DFT results

At the r2SCAN level, AlZnCu6 (space group #225) shows a bulk elastic modulus of 149 GPa.
At the r2SCAN+D4 level, NbTiTe4 (space group #10) shows a bulk elastic modulus of 30 GPa.